Calculated properties

formula	space group	theory	result
monoclinic AlLa5	C2/m	DFT-r2SCAN	shear modulus 16.7 GPa; Young's modulus 41.0 GPa; Poisson ratio 0.23; density 5.70 g/cm³; hydrostatic bulk modulus 25.0 GPa; universal anisotropy index 1.2
monoclinic Ag6Mg5Y	P2/m	DFT-r2SCAN	width of hyperbolic range 0.00 eV; mean interband ε2 from 800 to 2500 nm 53
monoclinic NiSe2O5 (nickel diselenite)	C2/c	r2SCAN+U+rVV10	electron density of states mass 1.6 m_e; effective density of conduction states at 300 K 4.9e+19 per cm³; distance to the next conduction band of its spin 0.19 eV; hole mass 4.5 m_e; hole density of states mass 6.5 m_e; effective density of valence states at 300 K 4.2e+20 per cm³
rhombohedral SnPd6La2B	R-3m	DFT-r2SCAN	absorption of a small sphere in water (400 to 700 nm) 19 μm²/μm³; absorption of a small sphere in water (700 to 1350 nm) 7.1 μm²/μm³
hexagonal Pd2RhMg3Y3	P-62m	DFT-r2SCAN	unscreened plasma energy of free electrons 3.18 eV; least unscreened plasma energy over polarisations 2.75 eV; lowest plasmon 11.28 eV; plasmonic quality −ε1/ε2 at 633 nm 0.68; sunlight absorbed by an opaque piece 37 %; daylight through a 10 nm film 39 %
tetragonal GaCo2Hf2	P4/mbm	r2SCAN with spin–orbit coupling	magnetic anisotropy constant 0.29 MJ/m³; magnetic anisotropy energy 0.072 meV per magnetic atom
cubic Laves phase Pd2Sr	Fd-3m	DFT-r2SCAN	mean Bader charge (Sr) 1.33 e; mean Bader charge (Pd) -0.66 e
tetragonal NiCo2Sc3	P4/mmm	DFT-r2SCAN	unscreened plasma energy of free electrons 4.82 eV; least unscreened plasma energy over polarisations 4.53 eV; lowest plasmon 13.59 eV; sunlight absorbed by an opaque piece 48 %; daylight through a 10 nm film 33 %; width of hyperbolic range 0.00 eV